First-principles data

KNCO (R3m); mBJ (remark: doubtful); direction-averaged hole mass m_h (harmonic mean): 4.945 m_0
triclinic C11H12FIN4O3 (P1), P = 0.5 GPa; vdW-DF3-opt1; direction-averaged hole mass m_h (harmonic mean): 2.219 m_0
Al5GaP5As (Pmm2), +2.25% shear strain between [001] and [010]; r²SCAN; direction-averaged hole mass m_h (harmonic mean): 0.346 m_0; strain energy: 2.169 meV per atom; τ: 1.480 GPa
trigonal GaAl2As3 (P3m1); WC; direction-averaged hole mass m_h (harmonic mean): 0.164 m_0
rhombohedral Pb2STe (R3m), (0001) in-plane biaxial strain of +1%, no out-of-plane cell relaxation; r²SCAN (remark: doubtful); direction-averaged hole mass m_h (harmonic mean): 0.182 m_0
chalcopyrite magnesium germanium arsenide; WC; direction-averaged hole mass m_h (harmonic mean): 0.112 m_0
tetragonal TlAu2PO4 (I-42m); LDA; direction-averaged hole mass m_h (harmonic mean): 1.079 m_0
orthorhombic GaSCl (Amm2), (001) in-plane biaxial strain of +1.5%, no out-of-plane cell relaxation; SCAN+rVV10; direction-averaged hole mass m_h (harmonic mean): 1.652 m_0; strain energy: 1.924 meV per atom; average in-plane stress (tensile positive): 0.880 GPa